Simulation summary

## bare Mo(110) vs. β-Si$_{3}$N$_{4}$(0001) (6.0 nm⁻² OH, 6.0 nm⁻² NH), initial uptake of MoO2Cl2 after the inhibitor bis(dimethylamino)dimethylsilane (100 Pa; a full layer wherever it stays), P$_{prec}$ = 10 Pa
transition-state theory on r2SCAN+rVV10 (no better than guessing on published processes) results
remark: this method missed its lab check on sticking probabilities; first steps on ideal surfaces, not a film's selectivity; the slab has a lower form; this approach missed its lab check on selectivity; uptake on Mo(110) is rough; uptake on hydroxylated Si3N4 may be too high
log10 of the uptake rate on Mo(110) over that on hydroxylated Si$_{3}$N$_{4}$ at 250 °C: 15.0
log10 of the uptake rate on Mo(110) over that on hydroxylated Si$_{3}$N$_{4}$ at 400 °C: 12.9
log10 of the uptake rate on Mo(110) over that on hydroxylated Si$_{3}$N$_{4}$ at 550 °C: 11.5